Crystal  Space group  Theory  Remark  Mixing enthalpy with respect to C2 In$_2$Ga$_3$AlAs$_6$ and C2 In$_2$Ga$_3$AlP$_6$ [meV atom⁻¹]
In$_2$Ga$_3$AlAsP$_5$  P1  PBE+D3  doubtful: it includes the strain energy of another functional's geometry  3.725
In$_2$Ga$_3$AlAs$_3$P$_3$  P1  rSCAN  doubtful: it includes the strain energy of another functional's geometry  4.071